Calculated properties

Compound	System	Method	Remark	Dopant-induced shift of the electron Schottky barrier [eV]
Bi in place of Si at the interface of TiSi(111) on Si(001)	0.56×10¹⁴ per cm²	r2SCAN	an idealized interface; this method failed its lab check	-0.05
Sn in place of Si at the interface of C49-TiSi2(010) on Si(001)	1.69×10¹⁴ per cm²	r2SCAN	an idealized interface; this method failed its lab check	0.10
B in place of Si at the interface of NiSi2(111) on Si(111), type B	1.95×10¹⁴ per cm²	r2SCAN	the Fermi level reaches a band edge; a lone dopant may differ; an idealized interface; this method failed its lab check	0.09
C54-TiSi2(311)/Si(111) interface with C substituted for Si	0.43×10¹⁴ cm⁻²	r2SCAN	another sort of site lies lower; an idealized interface; this method failed its lab check	0.01
Ge in place of Ga at the interface of NiAl(001) on GaAs(001)	1.56×10¹⁴ per cm²	r2SCAN	an idealized interface; this method failed its lab check on Si and Ge	-0.36
Se_Si at the C49-TiSi2(131)/Si(111) interface	1.3×10¹⁴ cm⁻²	r2SCAN	a nearly equal site gives another shift; an idealized interface; this method failed its lab check	-0.37
N in place of Si at the interface of TiSi(010) on Si(110)	1.59×10¹⁴ per cm²	HSE06	another sort of site lies lower; a nearly equal site gives another shift; an idealized interface; the same calculation in r2SCAN failed its lab check	0.43
Sn-doped Ti5Si3(0001)/Si(111) interface (Sn on Si site)	1.95×10¹⁴ cm⁻²	HSE06	another sort of site lies lower; a lone dopant may differ; an idealized interface; the same calculation in r2SCAN failed its lab check	-0.16
W in place of Ti at the interface of C54-TiSi2(311) on Si(111)	1.3×10¹⁴ per cm²	HSE06	a nearly equal site gives another shift; an idealized interface; the same calculation in r2SCAN failed its lab check	-0.04
S-doped NiGe(212)/Ge(001) interface (S on Ge site)	0.78×10¹⁴ cm⁻²	r2SCAN	a nearly equal site gives another shift; the Fermi level reaches a band edge; an idealized interface; this method failed its lab check	-0.10
Sb in place of Ge at the interface of PtGe2(100) on Ge(001)	0.78×10¹⁴ per cm²	r2SCAN	the Fermi level reaches a band edge; an idealized interface; this method failed its lab check	-0.01
substitutional Ga on the Ge/Si site at the NiSi0.5Ge0.5(010)/Si0.5Ge0.5(001) interface	0.81×10¹⁴ cm⁻²	r2SCAN	the Fermi level reaches a band edge; an idealized interface; this method failed its lab check	0.01
Sb substituting for Si at the type-B NiSi2(111)/Si(111) interface	0.49×10¹⁴ cm⁻²	r2SCAN	a nearly equal site gives another shift; an idealized interface; this method failed its lab check	-0.06
Te_Si at the C49-TiSi2(131)/Si(111) interface	0.65×10¹⁴ cm⁻²	r2SCAN	an idealized interface; this method failed its lab check	-0.17
substitutional S on the P site at the TiN(001)/InP(001) interface	1.43×10¹⁴ cm⁻²	HSE06	the Fermi level reaches a band edge; a coarse k-mesh; an idealized interface; the same calculation in r2SCAN failed its lab check on Si and Ge	0.22
Al-doped TiN(111)/4H-SiC(0001) interface (Al on Si site)	3.05×10¹⁴ cm⁻²	r2SCAN	the Fermi level reaches a band edge; an idealized interface; this method failed its lab check on Si and Ge	0.94
Al-doped MoSi2(001)/Si(110) interface (Al on Si site)	1.59×10¹⁴ cm⁻²	HSE06	an idealized interface; the same calculation in r2SCAN failed its lab check	-0.02
S_N at the HfN(111)/GaN(0001) interface	2.85×10¹⁴ cm⁻²	HSE06	carriers limit the shift; includes band bending; a lone dopant may differ; an idealized interface; the same calculation in r2SCAN failed its lab check on Si and Ge	-0.19
F as an interstitial at the interface of TiN(001) on Si(001)	1.35×10¹⁴ per cm²	r2SCAN	an idealized interface; this method failed its lab check	0.03
B impurity on a mixed (Ge,Si) site at the interface between CoSi2(001) and Si0.5Ge0.5(001)	1.62×10¹⁴ cm⁻²	r2SCAN	another sort of site lies lower; the Fermi level reaches a band edge; an idealized interface; this method failed its lab check	0.25
O substituting for As at the As-terminated ErAs(001)/GaAs(001) interface	1.56×10¹⁴ cm⁻²	HSE06	the Fermi level reaches a band edge; a coarse k-mesh; a lone dopant may differ; an idealized interface; the same calculation in r2SCAN failed its lab check on Si and Ge	-0.03
Se-doped NiGe(101)/Ge(111) interface (Se on Ge site)	1.79×10¹⁴ cm⁻²	HSE06	a coarse k-mesh; an idealized interface; the same calculation in r2SCAN failed its lab check	-0.09
P in place of Si at the interface of NiSi(001) on Si(001)	1.12×10¹⁴ per cm²	r2SCAN	an idealized interface; this method failed its lab check	-0.14
Mo(110)/4H-SiC(0001) interface with O on the C site	1.22×10¹⁴ cm⁻²	HSE06	a coarse k-mesh; an idealized interface; the same calculation in r2SCAN failed its lab check on Si and Ge	-0.16
Al in place of Si at the interface of NiSi2(110) on Si(110)	0.8×10¹⁴ per cm²	r2SCAN	an idealized interface; this method failed its lab check	-0.01
Ge-doped type-A CoSi2/Si(111) interface (Ge on Si site)	1.95×10¹⁴ cm⁻²	HSE06	an idealized interface; the same calculation in r2SCAN failed its lab check	0.01
Mo in place of Co at the interface of CoSi2(110) on Si(110)	1.59×10¹⁴ per cm²	r2SCAN	another sort of site lies lower; an idealized interface; this method failed its lab check	-0.04
C-doped NiGe(101)/Ge(111) interface (C on Ge site)	0.9×10¹⁴ cm⁻²	r2SCAN	another sort of site lies lower; the Fermi level reaches a band edge; an idealized interface; this method failed its lab check	0.06
Ga-doped NiSi(212)/Si(001) interface (Ga on Si site)	0.56×10¹⁴ cm⁻²	r2SCAN	an idealized interface; this method failed its lab check	0.01
Pt in place of Ti at the interface of TiN(111) on 4H-SiC(0001)	3.05×10¹⁴ per cm²	HSE06	a lone dopant may differ; an idealized interface; the same calculation in r2SCAN failed its lab check on Si and Ge	-0.51
Al-doped CoSi2/Si(001) interface, 7-fold model (Al on Si site)	1.69×10¹⁴ cm⁻²	HSE06	another sort of site lies lower; an idealized interface; the same calculation in r2SCAN failed its lab check	0.04
substitutional C on the N site at the ZrB2(0001)/GaN(0001) interface	2.85×10¹⁴ cm⁻²	HSE06	a lone dopant may differ; an idealized interface; the same calculation in r2SCAN failed its lab check on Si and Ge	0.07